a (110)-oriented alpha-LiFeO2-type InLiO2 surface (4.6 Å slab) was studied in TPSS, where its ionization energy equals 4.93 eV.
Within RPBE, a (100)-oriented Al2GaN3 surface in Cmc2_1, orthorhombic (14.1 Å slab) is found to have an ionization energy of 5.72 eV.
Within GGA-PBEsol, a (11-20)-oriented Zn2CdMgS4 surface in P3m1, trigonal (3.9 Å slab) is found to have an ionization energy of 6.32 eV.
Within LDA, an ultrathin sheet of SnPbO2 in P4/nmm, tetragonal (1L nanosheet) (remark: doubtful) is found to have an ionization energy of 5.99 eV.
An ultrathin sheet of HfSeS in Cm, monoclinic (2 ML) was studied in PBE+D3(BJ), where its ionization energy equals 5.82 eV.
Within HSE06@PBE, the (100) surface of Al3PSb2 in Imm2 (6.3 Å film) is found to have an ionization energy of 5.51 eV.
a (010)-oriented ordered Sb2S1.5Te1.5 surface in Cm, monoclinic (4.1 Å slab) was studied in GGA-PBEsol, where its ionization energy equals 5.06 eV.
Within PBE+D3(BJ), a (010)-oriented ZnHgCd3Te5 surface in Cm, monoclinic (4.5 Å slab) is found to have an ionization energy of 5.20 eV.